Calculated properties

TlBiSSe(100) in C2/m, 22.6 Å film by rev-vdW-DF2 -> ionization potential 4.3 eV
FeSbO₄ in Cmmm, point defect Cl_O (next to 1 Fe and 2 Sb), 1 in 16 by DFT-r2SCAN (remark: doubtful) -> total magnetization of the cell 0.079 μ_B, maximum local spin moment 3.880 μ_B
CoNi₂Si₆(10-10) in P-3m1, 13.1 Å film by DFT-PBEsol -> E_surf 1.8 J/m2
ZnO(110) in F-43m, 4.8 Å film by Tersoff (force field) -> E_surf 0.7 J/m2
Ga₂PN in P3m1 by DFT-r2SCAN -> DOS within ~0.4 eV of EF 0.060 states/eV per atom
MoGeSi in I4mm, (110) surface, 11.6 Å film by DFT (LDA) -> DOS within ~0.2 eV of EF 0.597 states/eV per atom
rock-salt TiN in Fm-3m, (001) surface, 8.5 Å film by LDA (VWN) (remark: doubtful: it includes the strain energy of another functional's geometry) -> E_surf 1.8 J/m2
MoFe₂B₄(001) in Immm, 6.2 Å film by DFT-PBEsol -> magnetic moment per atom 0.5 μB per atom